A neutral Hf-on-V antisite (site 1 of 2) in HfV3C4 [R-3m] (32-atom cell, from the pure elements) was studied in HSE06 (remark: doubtful: it includes the strain energy of another functional's geometry), where its energy of formation equals -0.54 eV. Pbᵢ (q = 0) in Pb₂MgS₂Se [I4/mmm, #139] (30 atoms per supercell, pure elements as reference) was studied in HSE06 (remark: doubtful: it includes the strain energy of another functional's geometry), where its energy of formation equals 2.53 eV. A neutral Pt vacancy in Fe3PtNi4 [Pmmm] (32-atom cell, from the pure elements) was studied in PBEsol, where its energy of formation equals 1.59 eV. Within r2SCAN, a neutral Mo vacancy (15-fold site) in Mo9NiSi6 [C2] (32-atom cell, from the pure elements) is found to have an energy of formation of 2.02 eV. A neutral Rh-on-Pt antisite in Rh5Pt [P-62m] (36-atom cell, Rh-rich) was studied in r2SCAN+rVV10 (remark: doubtful: it includes the strain energy of another functional's geometry), where its energy of formation equals 0.30 eV. Ni_Fe (q = 0) (next to 4 Co, 4 Ni and 4 Pt) in Ni₃Pt₂CoFe₂ [P4mm, #99] (32 atoms per supercell, pure elements as reference) was studied in r2SCAN, where its energy of formation equals 0.74 eV. Within PBEsol, Mg_Be (q = 0) in BeMgSi₂As₄ [I4̄, #82] (64 atoms per supercell, pure elements as reference) is found to have an energy of formation of -0.42 eV. A neutral Ge interstitial in SnGe13 [P1] (28-atom cell, Sn-rich) was studied in r2SCAN, where its energy of formation equals 3.96 eV. A neutral Mg-on-Al antisite in MgInAl [I4mm] (27-atom cell, from the pure elements) was studied in SevenNet-l3i5 (machine-learned potential), where its energy of formation equals -0.24 eV. V_Co (q = 0) (next to 6 Al and 2 Ti) in Al₅Co₆Ti [Cmmm, #65] (36 atoms per supercell, pure elements as reference) was studied in PBEsol, where its energy of formation equals 1.25 eV. Within LDA, V_Ca (q = 0) (site 2 of 2) in AgCa₂LiCl₆ [R3, #146] (30 atoms per supercell, pure elements as reference) (remark: doubtful: it includes the strain energy of another functional's geometry) is found to have an energy of formation of 8.18 eV. Within HSE06, V_Ga (q = 0) in Al₃GaPd₄ [R3, #146] (32 atoms per supercell, pure elements as reference) (remark: doubtful: it includes the strain energy of another functional's geometry) is found to have an energy of formation of 2.52 eV. V_Ni (q = 0) (site 1 of 2) in Ni₂ScAsO₆ [R3, #146] (40 atoms per supercell, pure elements as reference) was studied in GAM (remark: doubtful: it includes the strain energy of another functional's geometry), where its energy of formation equals 1.44 eV. V_Zn (q = 0) (8-fold site) in Zn₅AgCa₂ [P2₁/m, #11] (32 atoms per supercell, pure elements as reference) was studied in r2SCAN+SOC, where its energy of formation equals 1.10 eV. Within PBEsol, Pb_Te (q = 0) (site 2 of 2) in Pb₄SeTe₃ [Cmmm, #65] (32 atoms per supercell, pure elements as reference) (remark: doubtful) is found to have an energy of formation of 2.16 eV. Within OFR2, Pb_Ru (q = 0) in Ru₂PbO₆ [P3̄1m, #162] (27 atoms per supercell, pure elements as reference) (remark: doubtful: it includes the strain energy of another functional's geometry) is found to have an energy of formation of 1.42 eV. V_Pd (q = 0) (4-fold site) in TiPd₃La₂Ge₄ [P4̄m2, #115] (30 atoms per supercell, pure elements as reference) was studied in PET-MAD-S 1.6 (machine-learned potential), where its energy of formation equals 2.38 eV. A neutral Al vacancy in Y2ScAlN4 [I-4] (40-atom cell, from the pure elements) was studied in HSE06 (remark: doubtful: it includes the strain energy of another functional's geometry), where its energy of formation equals 9.37 eV. Within r2SCAN, Co_S (q = 0) (3-fold site) in InCo₄S₈ [F4̄3m, #216] (26 atoms per supercell, pure elements as reference) is found to have an energy of formation of 2.35 eV. Within HSE06+D3(BJ), V_S (q = 0) (site 4 of 10) in Mo₂Ti₂NbS₁₀ [Cm, #8] (30 atoms per supercell, pure elements as reference) (remark: doubtful: it includes the strain energy of another functional's geometry) is found to have an energy of formation of 2.60 eV. V_Zn (q = 0) in ZnCdSeTe [I2₁2₁2₁, #24] (32 atoms per supercell, pure elements as reference) was studied in r2SCAN, where its energy of formation equals 3.03 eV. V_Sn (q = 0) (site 2 of 3) in Sn₄InPd₃La₂ [P4̄m2, #115] (30 atoms per supercell, pure elements as reference) was studied in r2SCAN+SOC (remark: doubtful: it includes the strain energy of another functional's geometry), where its energy of formation equals 1.78 eV. V_Ni (q = 0) in Al₄NiPt₃ [P4/mmm, #123] (32 atoms per supercell, pure elements as reference) was studied in PBEsol, where its energy of formation equals 1.02 eV. Within HSE06, a neutral Te vacancy (site 1 of 4) in Cd6SSeTe4 [P3m1] (36-atom cell, from the pure elements) (remark: doubtful: it includes the strain energy of another functional's geometry) is found to have an energy of formation of 2.79 eV. Within PBEsol, a neutral Sr-on-Ca antisite in Sr2CaCu2 [P4/mbm] (30-atom cell, from the pure elements) is found to have an energy of formation of 0.14 eV. Within PBEsol, a neutral P vacancy in SrCaPI [R3m] (28-atom cell, from the pure elements) is found to have an energy of formation of 3.64 eV. V_S (q = 0) (next to 4 Zn) in Zn₃Cd₂S₃Se₂ [Cm, #8] (30 atoms per supercell, pure elements as reference) was studied in PET-MAD-S 1.6 (machine-learned potential), where its energy of formation equals 4.11 eV. Within r2SCAN+SOC, V_Mg (q = 0) (next to 4 In and 4 Mg) in In₈Mg₃Ca₃ [C2/m, #12] (28 atoms per supercell, pure elements as reference) (remark: doubtful: it includes the strain energy of another functional's geometry) is found to have an energy of formation of 0.79 eV. Within r2SCAN, V_Sn (q = 0) in SnPb₃S₄ [P2₁/m, #11] (32 atoms per supercell, pure elements as reference) is found to have an energy of formation of 1.24 eV. Within PBEsol, V_Sb (q = 0) (3-fold site) in Sb₃O₄Cl [P2/c, #13] (32 atoms per supercell, pure elements as reference) is found to have an energy of formation of 3.84 eV. Within r2SCAN, a neutral Mg vacancy (site 2 of 2) in Mg2Cd3Te5 [Cm] (30-atom cell, from the pure elements) (remark: doubtful) is found to have an energy of formation of 4.15 eV. Zr_Mg (q = 0) (site 1 of 2) in Nb₃ZrMg₄N₈ [R3̄m, #166] (32 atoms per supercell, pure elements as reference) was studied in PET-MAD-S 1.6 (machine-learned potential), where its energy of formation equals -1.45 eV.